{"formula": "hexagonal Sc6CuTe2", "sg": "P-62m", "case": "neutral Sc monovacancy (V_Sc) (11-fold site), calculated in a cell of 27 atoms", "xc": "r2SCAN-L", "electronic DOS in a window of about ±0.4 eV centered on the Fermi energy [states/eV per atom]": 1.138}
{"formula": "orthorhombic ScZr2As", "sg": "Cmcm", "xc": "r2SCAN", "electronic DOS in a window of about ±0.4 eV centered on the Fermi energy [states/eV per atom]": 0.813}
{"formula": "monoclinic Mo2P3", "sg": "C2/m", "xc": "PBEsol", "electronic DOS in a window of about ±0.4 eV centered on the Fermi energy [states/eV per atom]": 0.399}
{"formula": "rhombohedral LaCuO3", "sg": "R-3c", "xc": "HSEsol", "electronic DOS in a window of about ±0.4 eV centered on the Fermi energy [states/eV per atom]": 0.181}
{"formula": "tetragonal MgRu2Ge2", "sg": "P4/mbm", "case": "Au dopant on a Ru site (Au_Ru), 1 out of 12", "xc": "PBEsol", "electronic DOS in a window of about ±0.4 eV centered on the Fermi energy [states/eV per atom]": 0.376}
{"formula": "Hf3ZrC4", "sg": "Pm-3m", "case": "neutral Zr-on-Hf antisite, 64-atom cell", "xc": "TM", "remark": "doubtful: the k-mesh, or the interpolation on it, may be too coarse", "electronic DOS in a window of about ±0.4 eV centered on the Fermi energy [states/eV per atom]": 0.104}
{"formula": "La6RhCo", "sg": "R-3", "xc": "HSE06", "electronic DOS in a window of about ±0.4 eV centered on the Fermi energy [states/eV per atom]": 0.899}
{"formula": "rhombohedral V3Mo3Sb2", "sg": "R32", "xc": "r2SCAN", "electronic DOS in a window of about ±0.4 eV centered on the Fermi energy [states/eV per atom]": 0.610}
{"formula": "trigonal ordered Ta1.5Nb0.5TiC3", "sg": "P3m1", "case": "Sc dopant on a Ti site (Sc_Ti) (site 1 of 2), 1 out of 8", "xc": "r2SCAN", "electronic DOS in a window of about ±0.4 eV centered on the Fermi energy [states/eV per atom]": 0.300}
{"formula": "orthorhombic MgPt7Ge2Bi2", "sg": "Fmmm", "case": "Ga dopant on a Ge site (Ga_Ge), 1 out of 4", "xc": "optB88-vdW", "electronic DOS in a window of about ±0.4 eV centered on the Fermi energy [states/eV per atom]": 0.554}
{"formula": "hexagonal close-packed Al", "xc": "PBEsol", "electronic DOS in a window of about ±0.4 eV centered on the Fermi energy [states/eV per atom]": 0.421}
{"formula": "orthorhombic ordered Hf0.75Zr0.25Ru", "sg": "Pmmm", "case": "neutral Hf monovacancy (V_Hf) (site 1 of 2), calculated in a cell of 32 atoms", "xc": "HSE06", "electronic DOS in a window of about ±0.4 eV centered on the Fermi energy [states/eV per atom]": 0.216}
{"formula": "tetragonal HfRh2Ga", "sg": "I4/mmm", "case": "Pt dopant on a Rh site (Pt_Rh), 1 out of 16", "xc": "PBEsol", "electronic DOS in a window of about ±0.4 eV centered on the Fermi energy [states/eV per atom]": 0.300}
{"formula": "monoclinic La3Ag3Zn8", "sg": "C2/m", "case": "neutral Ag monovacancy (V_Ag) (next to 4 Ag and 4 Zn), calculated in a cell of 28 atoms", "xc": "r2SCAN", "electronic DOS in a window of about ±0.4 eV centered on the Fermi energy [states/eV per atom]": 0.564}
{"formula": "La2Cu3Si", "sg": "P63/mmc", "xc": "r2SCAN", "electronic DOS in a window of about ±0.4 eV centered on the Fermi energy [states/eV per atom]": 0.405}
{"formula": "tetragonal Ba2AuTe2F2", "sg": "P-4m2", "case": "Sb dopant on a Te site (Sb_Te), 1 out of 8", "xc": "PBEsol", "electronic DOS in a window of about ±0.4 eV centered on the Fermi energy [states/eV per atom]": 0.404}